According to r2SCAN+D3(BJ), Pt substituting for V in VSe (Cmcm) (1 in 16) (remark: doubtful: it includes the strain energy of another functional's geometry) has a substitution energy of 2.90 eV. According to r2SCAN+SOC, the Sn_{Al} defect (next to 4 N) in monoclinic Al5N4As (Cm, no. 8) (substitution level 1/15) (remark: doubtful: it includes the strain energy of another functional's geometry) has a substitution energy of 4.57 eV. At the hybrid DFT (HSE06) level, the W_{Hf} defect in rhombohedral HfNb4MoN6 (R3, no. 146) (substitution level 1/4) shows a substitution energy of 3.56 eV. According to DFT (r2SCAN), the Ta_{Ti} defect in LT-TiPtGe (substitution level 1/8) has a substitution energy of 1.92 eV. At the DFT (PBEsol) level, the Si_{Al} defect (next to 8 Al and 4 Mo) in orthorhombic TaTiMo2Al12 (Fmmm, no. 69) (substitution level 1/24) shows a substitution energy of 0.36 eV. According to GAM, Zr substituting for W in TiWP2 (P-3m1) (1 in 9) (remark: doubtful: it relaxed to a cell whose proportions differ from the given one's by over 8%) has a substitution energy of -0.01 eV. According to PBEsol+D3(BJ), the Hg_{Ag} defect (3-fold site) in orthorhombic Ag2BiO3 (Pnn2, no. 34) (substitution level 1/8) (remark: doubtful: it includes the strain energy of another functional's geometry) has a substitution energy of -0.02 eV. At the DFT (PBEsol) level, Ta substituting for Sn in D019 Ti3Sn (P63/mmc) (1 in 6) shows a substitution energy of 1.88 eV. According to optB86b-vdW, the P_{Si} defect (site 6 of 6) in rhombohedral SnGe3Si6 (R3m, no. 160) (substitution level 1/42) (remark: doubtful: it includes the strain energy of another functional's geometry) has a substitution energy of 0.44 eV. According to hybrid DFT (HSE06), the Ta_{Zr} defect in trigonal Zr2N2Te (P-3m1, no. 164) (substitution level 1/12) (remark: doubtful: it includes the strain energy of another functional's geometry) has a substitution energy of 1.99 eV. According to DFT (r2SCAN), the Sn_{Ga} defect in orthorhombic GeGa2O4 (Ama2, no. 40) (substitution level 1/12) has a substitution energy of 2.53 eV. At the DFT (LDA) level, the Bi_{Cd} defect in orthorhombic Ca2CdAsSb (Cmc21, no. 36) (substitution level 1/6) (remark: doubtful: it includes the strain energy of another functional's geometry) shows a substitution energy of 1.89 eV. At the DFT (PBEsol) level, the Ta_{Zr} defect in tetragonal Ba2ZrTiO6 (P4mm, no. 99) (substitution level 1/4) shows a substitution energy of 1.57 eV. According to DFT (LDA), the Ti_{Zr} defect in hexagonal HfZrB4 (P6/mmm, no. 191) (substitution level 1/4) has a substitution energy of 0.21 eV. At the MACE-MPA-0 (machine-learned potential) level, the Lu_{Ba} defect (site 1 of 2) in orthorhombic barium metatitanate (BaTiO3) (C2221, no. 20) (substitution level 1/6) shows a substitution energy of -0.08 eV. According to DFT (r2SCAN), the Au_{Ru} defect in orthorhombic La3Ru (Pnma, no. 62) (substitution level 1/8) has a substitution energy of -0.83 eV. According to DFT (PBEsol), Cd substituting for In (site 2 of 3) in MgZr2In5 (Pbam) (1 in 20) has a substitution energy of -0.16 eV. At the r2SCAN+D3(BJ)-ATM level, the Cu_{Cd} defect in wurtzite cadmium(II) selenide (P63mc, no. 186) (substitution level 1/18) (remark: doubtful: it includes the strain energy of another functional's geometry) shows a substitution energy of 1.82 eV. At the hybrid DFT (HSE06) level, the Pb_{Ag} defect in tetragonal Co2AgS4 (I41/amd, no. 141) (substitution level 1/4) shows a substitution energy of -0.93 eV. At the SevenNet-l3i5 (machine-learned potential) level, Al substituting for Ni in Ni2Si3 (P63/mmc) (1 in 12) shows a substitution energy of 1.67 eV. At the HSE06+D3(BJ) level, V substituting for W (next to 2 S and 4 Se) in TaW3S5Se3 (Pm) (1 in 6) shows a substitution energy of -0.29 eV. At the DFT (r2SCAN) level, the Te_{As} defect (next to 3 Ga and 1 In) in trigonal In3GaPAs3 (P3m1, no. 156) (substitution level 1/12) (remark: doubtful) shows a substitution energy of 0.56 eV. According to DFT (LDA), the Sn_{Zn} defect in hexagonal zinc telluride (P63mc, no. 186) (substitution level 1/18) has a substitution energy of 1.76 eV. At the PET-MAD-S 1.6 (machine-learned potential) level, the P_{Bi} defect in rhombohedral FrRb2Au3Bi2 (R-3m, no. 166) (substitution level 1/8) shows a substitution energy of -0.46 eV. According to r2SCAN+rVV10, the Pt_{W} defect in monoclinic strontium tungsten oxide (SrWO4) (C2/c, no. 15) (substitution level 1/4) has a substitution energy of 10.97 eV. According to PET-OMat-S (machine-learned potential), the Lu_{La} defect in rhombohedral La3BiO6 (R-3, no. 148) (substitution level 1/12) has a substitution energy of -0.10 eV. According to DFT (r2SCAN), the Si_{Ga} defect in trigonal GaAl3Sb4 (P3m1, no. 156) (substitution level 1/4) has a substitution energy of 1.56 eV. At the r2SCAN+rVV10 level, Au substituting for Zn in stannite Cu2ZnSiTe4 (I-42m) (1 in 4) shows a substitution energy of 1.00 eV. At the hybrid DFT (HSE06) level, As substituting for N (next to 4 In and 2 Sc) in YSc2In3N6 (Pmmm) (1 in 24) shows a substitution energy of 2.72 eV. At the MS-PBEl level, the Sn_{Ge} defect (4-fold site) in orthorhombic La2Rh4ZnGe3 (C222, no. 21) (substitution level 1/9) (remark: doubtful: it includes the strain energy of another functional's geometry) shows a substitution energy of 0.22 eV. At the DFT (r2SCAN) level, the Zn_{Al} defect (site 4 of 5) in trigonal Ti4CuAl5 (P3m1, no. 156) (substitution level 1/20) shows a substitution energy of 0.49 eV. According to DFT (LDA), the As_{N} defect (site 4 of 4) in monoclinic GaAl3N4 (Cc, no. 9) (substitution level 1/16) (remark: doubtful: it includes the strain energy of another functional's geometry) has a substitution energy of 5.67 eV.